First-principles data

Calculations on an ultrathin sheet of CdTiBr6 with r²SCAN yield an EA of 5.56 eV. With PBEsol, we obtain for the (11-20) facet of trigonal Hg2SSe (P3m1, no. 156) (t_film = 8.5 Å) an EA of 4.70 eV. Calculations on a sheet of MoSeTe (P63mc) (2 layers) with r2SCAN+rVV10 (remark: doubtful) yield an EA of 5.04 eV. With PBE+D3(BJ), we obtain for an ultrathin sheet of Ga2TeS (remark: doubtful) an EA of 4.61 eV. With vdW-DF-cx, we obtain for the (100) facet of TiO2(B) (C2/m, no. 12) (t_film = 5.8 Å) (remark: doubtful: a label or description may not fit the structure that was computed) an EA of 4.05 eV. Experiment gives TiO2 (rutile, P42/mnm) an electron affinity of 4 eV (single crystal, derived from Au barrier height, assuming effective mass 9 m0, Au Schottky barrier). With PBE, we obtain for an ultrathin sheet of WS2 an EA of 3.57 eV. With rev-vdW-DF2, we obtain for an ultrathin sheet of monoclinic Pt2SSe3 (Pm, no. 6) (1 monolayer) (remark: doubtful) an EA of 4.80 eV. Calculations on a neutral Cd-site vacancy in a sheet of CdBr2 (36 atoms per supercell) with PBE yield an EA of 7.28 eV. With PBEsol, we obtain for the (100) facet of tetragonal Sr2HfSnO6 (I4/m, no. 87) (t_film = 8.5 Å) an EA of 3.53 eV. Calculations on the (11-20) facet of rhombohedral Ga3Al2PAs4 (R3m, no. 160) (t_film = 6.0 Å) with PBE yield an EA of 4.85 eV. With r²SCAN, we obtain for an ultrathin sheet of BiSbTe3 (remark: doubtful) an EA of 4.31 eV. Calculations on a sheet of CaH2O2 (P-3m1) (3 layers) with r2SCAN+D3(BJ) yield an EA of 0.62 eV. Calculations on a (11-20) film of KBiS2 (about 10 Å thick, with Ag for the outermost K) with PBEsol yield an EA of 4.60 eV. With optB88-vdW, we obtain for the (010) facet of monoclinic HfO2 (P21/c, no. 14) (t_film = 7.7 Å) an EA of 1.74 eV. Experiment gives HfO2 (phase not stated) an electron affinity of 2.5 eV. With HSE06@PBE, we obtain for the (010) facet of monoclinic GaAl3PAs3 (Cm, no. 8) (t_film = 8.0 Å) an EA of 3.90 eV. With r²SCAN, we obtain for the (110) surface of AlN (Fm-3m) (4.3 Å film) an EA of 4.39 eV. Measurements on AlN (P63mc) find an electron affinity of 1.9 eV. Calculations on the (100) facet of β-GaAlO3 (t_film = 17.5 Å) with HSE06@PBE yield an EA of 3.16 eV. With PBE, we obtain for the (110) facet of monoclinic Pb6S3SeTe2 (P2/m, no. 10) (t_film = 3.8 Å) an EA of 3.80 eV. With PBEsol, we obtain for the (010) facet of M'-YTaO4 (t_film = 10.8 Å) an EA of 3.54 eV. With HSE06@PBE, we obtain for the (100) facet of α-cristobalite-like CO2 (t_film = 8.2 Å) an EA of 3.47 eV. With HSE06@PBE, we obtain for the (100) facet of orthorhombic Ag2Se (Cmcm, no. 63) (t_film = 9.2 Å) an EA of 4.05 eV. With PBEsol, we obtain for the (001) facet of monoclinic GeSiO4 (P21/c, no. 14) (t_film = 9.4 Å) an EA of 4.56 eV. Calculations on the (010) facet of orthorhombic Nb2O5 (Pmmn, no. 59) (t_film = 19.3 Å) with BLYP yield an EA of 4.38 eV. In the lab, Nb2O5 (phase not stated) shows an electron affinity of 4.25 eV (from conduction band minimum versus vacuum). With r²SCAN, we obtain for a sheet of GeAs an EA of 3.69 eV. Calculations on the (11-20) facet of trigonal Al3PAs2 (P3m1, no. 156) (t_film = 6.0 Å) with r²SCAN yield an EA of 4.99 eV. Calculations on the (010) facet of monoclinic HfZrO4 (P21/m, no. 11) (t_film = 5.4 Å) with PBEsol yield an EA of 2.79 eV. With HSE06@PBE, we obtain for the (11-20) facet of rhombohedral SrPbF4 (R-3m, no. 166) (t_film = 6.2 Å) an EA of 1.11 eV. With RPBE, we obtain for the (001) facet of tetragonal LiAlO2 (P41212, no. 92) (t_film = 7.8 Å) an EA of 2.27 eV. Calculations on the (110) facet of tetragonal Pb2SeTe (P4mm, no. 99) (t_film = 12.7 Å) with LDA yield an EA of 4.09 eV. Calculations on a sheet of In3GaSe4 (Pm) (2 layers) with optB88-vdW (remark: doubtful) yield an EA of 5.08 eV. With revPBE, we obtain for the (010) surface of Ta2O5 (Pmmn) (6.6 Å film) an EA of 3.49 eV. In the lab, Ta2O5 (phase not stated) shows an electron affinity of 3.3 eV. With PBE+D3(BJ), we obtain for an ultrathin sheet of tetragonal PbF4 (I4/mmm, no. 139) (1 monolayer) an EA of 7.90 eV.